Computed values

With PBE0-D3(BJ)//ωB97X-D3(BJ), we obtain for the reactant complex of the gas-phase protolysis VOCl3 + HN(CH3)2 → VO(N(CH3)2)Cl2 + HCl (singlet) (remark: not checked against measurements) a 298 K enthalpy referenced to the isolated reactants of -78.1 kJ mol⁻¹.

Calculations on the reactant complex of the gas-phase oxidative addition Ru(CO)3 + SiHCl3 → RuH(SiCl3)(CO)3 (singlet) with PBE0-D3(BJ)//ωB97X-D3(BJ) (ωB97X-V for some structures) (remark: not checked against measurements) yield a 298 K enthalpy referenced to the isolated reactants of -73.4 kJ mol⁻¹.